Simulation summary

Task: estimate the PBE result for CsCuF2 in R-3m.
Answer: effective mass of electrons 0.53 mₑ

Task: estimate the PBE result for AlBi₂O₆Sc in P4/mmm.
Answer: effective mass of electrons 0.17 mₑ

Task: estimate the PBEsol result for Ga3AlN4 in Cm (-3% uniaxial strain along [001]).
Answer: effective mass of electrons 0.21 mₑ

Q: What does r2SCAN+D3(BJ) give for S₄SnTi in P3m1?
A: The effective mass of electrons is 0.89 mₑ.

Q: What does PBEsol give for Sr2ZrTiO6 in I4/m (+1.8% shear strain between [100] and [001])?
A: The effective mass of electrons is 0.72 mₑ.

Task: estimate the PBEsol result for In3GaO6 in R32 (+0.75% biaxial strain in the (10-10) plane).
Answer: effective mass of electrons 0.16 mₑ

Task: estimate the rev-vdW-DF2 result for Ge2SeTe in Pmn21 (remark: doubtful: the gap is so narrow that the bands may be inverted).
Answer: effective mass of electrons 0.29 mₑ

Task: estimate the rVV10 result for Sn4ZrSe10 in P-3m1 (remark: doubtful: the gap is so narrow that the bands may be inverted).
Answer: effective mass of electrons 0.36 mₑ